Computed values

- K4ZnP2 in R-3m, -0.5% biaxial strain in the (0001) plane: PBE ΔE vs. the undeformed cell 0.201 meV atom⁻¹, average in-plane stress (tensile positive) -0.249 GPa
- Sc2In3GaN6 in Cm, +1.2% biaxial strain in the (001) plane: PET-MAD-S 1.6 (machine-learned potential) ΔE vs. the undeformed cell 3.623 meV atom⁻¹, average in-plane stress (tensile positive) 3.996 GPa